First-principles data

SiHI2/C54-TiSi2(131) (Si/Ti-terminated, axis convention a < b < c) by rev-vdW-DF2 (remark: some starts fell apart, so it may be short-lived) => net Bader charge on the adsorbate -0.73 e, work function change on adsorption (one adsorbate per 1.11 nm²) 0.24 eV, highest harmonic wavenumber of the adsorbate 2067 cm-1